Calculated properties

- MgBeSn₂P₄ in I4̄: DD-RSH-CAM calculated largest energy gap near the Fermi level 1.875 eV, calculated ε(lowest unoccupied) − ε(highest occupied) 1.875 eV
- YSb₄Te₇ in P3̄m1, bismuth-for-antimony substitution (Bi_Sb) (3-fold site), 1 in 12: rVV10 substitution energy E_sub -0.23 eV
- monoclinic fergusonite lutetium niobate, rhenium-for-lutetium substitution (Re_Lu), 1 in 4: HSE06 (remark: doubtful: two programs disagree under PBEsol) maximum local spin moment 1.220 μ_B
- MnFe2CoPt2 in P4mm, (110) surface, 3.7 Å film: PBEsol+DMFT largest paramagnetic-state d-shell local moment at long times 3.841 μ_B, maximum equal-time d-shell moment 3.946 μ_B
- Ni₄AlGe in Pmc2₁, thallium-for-aluminum substitution (Tl_Al), 1 in 4: WC (remark: doubtful: it includes the strain energy of another functional's geometry) substitution energy E_sub 2.89 eV
- Nb2Se3 in P3m1, sheet, 3 layers: r2SCAN (remark: doubtful) electron work function 5.30 eV
- Mg₃HgTeSe₃ in R3m: PBEsol average volume per atom 28.4 Å3/atom
- Hf₂Nb₂CN₂ in Imm2: PBEsol average volume per atom 12.6 Å3/atom
- ZrAuGe₂ in P4/mmm, lithium-for-gold substitution (Li_Au), 1 in 8: PET-OMat-S (machine-learned potential) substitution energy E_sub -0.10 eV
- Au5Ag2 in C2/c: PET-MAD-S 1.6 (machine-learned potential) formation energy -0.02 eV per atom
- Mo₃Pd₂N in P4₁32, oxygen-for-nitrogen substitution (O_N), 1 in 4: r2SCAN a 6.829 Å, mean dopant–neighbour distance over the 6 closest atoms 2.185 Å, ΔV_atom/V_atom 0.236 %
- Zr₃GaO in Cmcm: SOGGA average volume per atom 16.4 Å3/atom
- ordered PdIn₀.₅Al₀.₅, (110)-oriented film, about 9 Å thick, with Hf for the outermost Al: HSE06 electron work function 4.13 eV
- (110)-oriented TiVRuSn surface in F4̄3m, 4.4 Å film: r2SCAN nearest-neighbor distance averaged over all atoms 2.489 Å, slab thickness between the outermost nuclei 2.808 Å, smallest interatomic separation 2.326 Å
- ordered Hf₀.₂₅Zr₀.₇₅S₂ in R3̄m, two-dimensional (2D) nanosheet, 3 layers: r²SCAN+D3(BJ) ionization energy 6.73 eV
- NaCl-type americium phosphide: PBEsol+D4 formation energy -1.30 eV per atom